La2CuSnS5 [Cmc21] was studied in DFT (r2SCAN), where its formation energy per atom equals -1.55 eV atom⁻¹.

AgAlGeO4 [I-4] was studied in DFT (r2SCAN), where its formation energy per atom equals -1.96 eV atom⁻¹.

Within DFT (r2SCAN), CsRbHgF₆ [P3m1] is found to have a formation energy per atom of -2.02 eV atom⁻¹.

Within DFT (r2SCAN), SrCo₄Ga₈ [I4/mmm] is found to have a formation energy per atom of -0.20 eV atom⁻¹.

Within DFT (r2SCAN), ScTaMn₄ [R3m] is found to have a formation energy per atom of -0.04 eV atom⁻¹.

K₃PaBr₆ [P2₁/c] was studied in r2SCAN+rVV10, where its formation energy per atom equals -1.80 eV atom⁻¹.

Within DFT (r2SCAN), Sc3ZrP3 [P213] is found to have a formation energy per atom of -1.44 eV atom⁻¹.

Within DFT (r2SCAN), NaAlGe [P4/nmm] is found to have a formation energy per atom of -0.26 eV atom⁻¹.